Simulation summary

DFT (r2SCAN) run on Sr8NiMn2N8 (space group C2/m) finished: 4d-projected local density of states at the Fermi level per eV per strontium atom = 0.058, 3d-projected local density of states at the Fermi level per eV per nickel atom = 0.73, 3d-projected local density of states at the Fermi level per eV per manganese atom = 0.67, 2p-projected local density of states at the Fermi level per eV per nitrogen atom = 0.24
DFT (r2SCAN) run on PdPt2Cu2 (space group No. 65) finished: 4d-projected local density of states at the Fermi level per eV per palladium atom = 0.58, 5d-projected local density of states at the Fermi level per eV per platinum atom = 0.95, 3d-projected local density of states at the Fermi level per eV per copper atom = 0.33
DFT (r2SCAN) run on Mg2Ir5CuB2 (space group P4/mbm) finished: 5d-projected local density of states at the Fermi level per eV per iridium atom = 0.50, 3d-projected local density of states at the Fermi level per eV per copper atom = 0.35, 2p-projected local density of states at the Fermi level per eV per boron atom = 0.15
DFT (r2SCAN) run on La4Pd3Si (space group No. 25) finished: 5d-projected local density of states at the Fermi level per eV per lanthanum atom = 0.92, 4f-projected local density of states at the Fermi level per eV per lanthanum atom = 0.095, 4d-projected local density of states at the Fermi level per eV per palladium atom = 0.10, 3p-projected local density of states at the Fermi level per eV per silicon atom = 0.28
DFT (r2SCAN) run on PdTi3S6 (space group No. 163) finished: 4d-projected local density of states at the Fermi level per eV per palladium atom = 0.57, 3d-projected local density of states at the Fermi level per eV per titanium atom = 0.43, 3p-projected local density of states at the Fermi level per eV per sulfur atom = 0.14
DFT (r2SCAN) run on NbMnGaC (space group No. 164) finished: 4d-projected local density of states at the Fermi level per eV per niobium atom = 0.66, 3d-projected local density of states at the Fermi level per eV per manganese atom = 0.69, 4s-projected local density of states at the Fermi level per eV per gallium atom = 0.009, 4p-projected local density of states at the Fermi level per eV per gallium atom = 0.13, 2p-projected local density of states at the Fermi level per eV per carbon atom = 0.058
DFT (r2SCAN) run on Ca2Pd6SiP (space group No. 59) finished: 3d-projected local density of states at the Fermi level per eV per calcium atom = 0.15, 4d-projected local density of states at the Fermi level per eV per palladium atom = 0.24, 3p-projected local density of states at the Fermi level per eV per silicon atom = 0.58, 3p-projected local density of states at the Fermi level per eV per phosphorus atom = 0.50
DFT (r2SCAN) run on Ba8IrIn2 (space group No. 12) finished: 5d-projected local density of states at the Fermi level per eV per barium atom = 0.65, 5d-projected local density of states at the Fermi level per eV per iridium atom = 0.20, 5s-projected local density of states at the Fermi level per eV per indium atom = 0.011, 5p-projected local density of states at the Fermi level per eV per indium atom = 0.69
DFT (r2SCAN) run on Ba8In2Ge (space group No. 12) finished: 5d-projected local density of states at the Fermi level per eV per barium atom = 0.32, 5s-projected local density of states at the Fermi level per eV per indium atom = 0.018, 5p-projected local density of states at the Fermi level per eV per indium atom = 0.34, 4s-projected local density of states at the Fermi level per eV per germanium atom = 0.014, 4p-projected local density of states at the Fermi level per eV per germanium atom = 0.17
DFT (r2SCAN) run on NbV2Au2 (space group No. 139) finished: 4d-projected local density of states at the Fermi level per eV per niobium atom = 0.71, 3d-projected local density of states at the Fermi level per eV per vanadium atom = 0.72, 5d-projected local density of states at the Fermi level per eV per gold atom = 0.085
DFT (r2SCAN) run on Ba2ZnIn2 (space group No. 12) finished: 5d-projected local density of states at the Fermi level per eV per barium atom = 0.71, 3d-projected local density of states at the Fermi level per eV per zinc atom = 0.009, 5s-projected local density of states at the Fermi level per eV per indium atom = 0.022, 5p-projected local density of states at the Fermi level per eV per indium atom = 0.82
DFT (r2SCAN) run on Ca3Rh2Ga4 (space group No. 12) finished: 3d-projected local density of states at the Fermi level per eV per calcium atom = 0.31, 4d-projected local density of states at the Fermi level per eV per rhodium atom = 0.35, 4s-projected local density of states at the Fermi level per eV per gallium atom = 0.031, 4p-projected local density of states at the Fermi level per eV per gallium atom = 0.36
DFT (r2SCAN) run on La2Cu4AuGa3 (space group No. 115) finished: 5d-projected local density of states at the Fermi level per eV per lanthanum atom = 0.99, 4f-projected local density of states at the Fermi level per eV per lanthanum atom = 0.086, 3d-projected local density of states at the Fermi level per eV per copper atom = 0.14, 5d-projected local density of states at the Fermi level per eV per gold atom = 0.12, 4s-projected local density of states at the Fermi level per eV per gallium atom = 0.044, 4p-projected local density of states at the Fermi level per eV per gallium atom = 0.71
DFT (r2SCAN) run on Y2Ir4Ga3Al (space group No. 115) finished: 4d-projected local density of states at the Fermi level per eV per yttrium atom = 0.47, 5d-projected local density of states at the Fermi level per eV per iridium atom = 0.34, 4s-projected local density of states at the Fermi level per eV per gallium atom = 0.049, 4p-projected local density of states at the Fermi level per eV per gallium atom = 0.28, 3p-projected local density of states at the Fermi level per eV per aluminum atom = 0.33
DFT (r2SCAN) run on Ti2PdAu2 (space group No. 63) finished: 3d-projected local density of states at the Fermi level per eV per titanium atom = 0.91, 4d-projected local density of states at the Fermi level per eV per palladium atom = 0.19, 5d-projected local density of states at the Fermi level per eV per gold atom = 0.063
DFT (r2SCAN) run on CaPdBN (space group No. 129) finished: 3d-projected local density of states at the Fermi level per eV per calcium atom = 0.074, 4d-projected local density of states at the Fermi level per eV per palladium atom = 0.065, 2p-projected local density of states at the Fermi level per eV per boron atom = 0.071, 2p-projected local density of states at the Fermi level per eV per nitrogen atom = 0.046